Calculated properties

* threefold-coordinated Si with back bonds to one Ge, one O and one Si near the interface of HfO2/SiO2 on Si-strained Si0.5Ge0.5(001), 0.4 Å into the Si0.5Ge0.5 from interface 4, the lower (001) face of Si0.5Ge0.5 against SiO2, total charge 0, reaction: Si• + H2 → Si-H + H: HISS (remark: one path at one site in one model; the released atom ends up bonded, not free; the same calculation in HSE06 missed its lab check) energy of the initial state relative to the neutral dangling bond alone and H2 in the gas -0.15 eV, energy of the transition state relative to the neutral dangling bond alone and H2 in the gas 0.84 eV, reaction energy from separated reactants to separated products 0.81 eV
* gaseous MoMeF2⁻, quintet, anion of: difluoro(methyl)molybdenum: r2SCAN-D4//ωB97X-D3(BJ) (remark: the singlet is spin-contaminated, so the true gap may differ much) electronic energy of the singlet relative to the quintet 0.52 eV
* second intermediate in the aqueous cleavage of the Si-O bond of Si(CH2SiH3)(OH)2-OSiH3 (a cluster model of a low-k film or a silane's monolayer) by HF with H3O⁺, 3 further explicit waters, etchant at 1 mol/L, its parts already together, associative path; at this point: adduct: B3LYP-D4/C-PCM Si-O distance (bond to the leaving group) 1.656 Å, Si-F distance (new bond) 1.706 Å, angle between the new bond and the bond to the leaving group 94 degrees
* Al-terminated θ-CuAl2(110) / about 5 Å of melt-quenched TaN / Al-terminated θ-CuAl2(110) junction, mean of 3 small samples, listed from the bottom up, close-packed rows parallel: r2SCAN + Landauer transport (remark: this method missed its lab check on sharp joins of pure metals; a learned potential made the glass; the film has reacted with the leads) specific resistance 3.53 fΩ m²